Crystal & Case & Functional & Remark & Result \\
\hline
RhCl(PF3)2(a) → Rh(PF3)2(a) + Cl(a) on the Rh(211) surface with a preadsorbed boron density of 11.2 atoms/nm² & simulation cell of 1.78 nm² in the surface plane & harmonic transition-state theory on RPBE//rev-vdW-DF2 & the surface itself rearranges; a bond is so stretched that an adsorbate may be little more than its pieces; it may split as it lands; only an estimate, as no saddle converged; may be too fast, as any rise to the separated fragments isn't counted & decadic logarithm of the forward rate coefficient in s⁻¹ at 200 °C 10.6; decadic logarithm of the forward rate coefficient in s⁻¹ at 300 °C 11.0; decadic logarithm of the forward rate coefficient in s⁻¹ at 400 °C 11.2 \\
reaction Ru(C6H6)(chd)* → Ru(C6H6)* + chd* on Ru(0001) precovered with 3.8 NH per nm² & 1.59 nm² cell, chd: 1,3-cyclohexadiene & harmonic transition-state theory on r2SCAN+rVV10//rev-vdW-DF2 & the same calculation in rev-vdW-DF2 missed its lab check on clean surfaces' barriers; only an estimate, as no saddle converged; may be too fast, as any rise to the separated fragments isn't counted & decadic logarithm of the forward rate coefficient in s⁻¹ at 200 °C -31.9; decadic logarithm of the forward rate coefficient in s⁻¹ at 300 °C -24.3; decadic logarithm of the forward rate coefficient in s⁻¹ at 400 °C -18.9; log10 of the unblocked reaction probability per gas-surface encounter at 300 °C (no blocking by the layer) -28.6 \\
reaction Mo(C6H6)2* + O* → Mo(cyclo[CCHCHCHCHCH])(C6H6)* + OH* on Mo(111) & - & harmonic transition-state theory on optB88-vdW//rev-vdW-DF2 & the same calculation in rev-vdW-DF2 missed its lab check on barriers & log10 of the forward rate constant in s⁻¹ at 200 °C, per site at unit coverages 4.3; log10 of the forward rate constant in s⁻¹ at 300 °C, per site at unit coverages 5.8; log10 of the forward rate constant in s⁻¹ at 400 °C, per site at unit coverages 6.8 \\
CH$_{2}$CHCCH* → CHCHCCH* + H* on Ir(100) & - & harmonic transition-state theory on rev-vdW-DF2 & this method missed its lab check on barriers & decadic logarithm of the forward rate coefficient in s⁻¹ at 200 °C 11.1; decadic logarithm of the forward rate coefficient in s⁻¹ at 300 °C 11.4; decadic logarithm of the forward rate coefficient in s⁻¹ at 400 °C 11.7; log10 of the reverse rate constant in s⁻¹ at 300 °C, per site at unit coverages 7.6; log10 γ at 300 °C, γ = reaction probability per gas-surface collision 0.0 \\